Calculated properties

At the PBEsol level, FeCo(0 0 1) (space group Imma) (film 11.9 angstroms in thickness) shows a mean NN distance of 2.391 Å, a z<sub>max</sub> − z<sub>min</sub> of the slab's atomic positions of 9.989 Å and a smallest interatomic separation of 2.340 Å.
At the PBE level, InNi<sub>3</sub>(1 1 1) (space group Pm-3m) (film 8.6 angstroms in thickness) shows a mean NN distance of 2.548 Å, a z<sub>max</sub> − z<sub>min</sub> of the slab's atomic positions of 7.011 Å and a smallest interatomic separation of 2.513 Å.